Simulation summary

1. Ti2Nb3CrN6 (P3m1), +1% uniaxial strain along [11-20]: DFT-PBEsol avg. transverse strain εT -0.288 %
2. W3MoCrN5 (P3m1), -0.5% uniaxial strain along [0001]: DFT-PBEsol avg. transverse strain εT 0.147 %